Computed values

Calculations on the band of the Si-O stretch of O bonded to Ru and Si (mixed with the bend of CH bonded to two C and Ru; C-C stretch of CH bonded to two C and Ru; 2 modes per cell) at the reacting site before the step O-Ru(C5H5)* + H2O → O-Ru(OH)* + CpH (earlier: RuCp2 binds at O-H and loses Cp as CpH) on α-cristobalite SiO2(101) with 4.9 single silanols per nm² (1.6 nm² cell) with GGA-PBEsol (remark: not checked against measurements) yield an infrared intensity per cell for polarization perpendicular to the surface of 160 km/mol.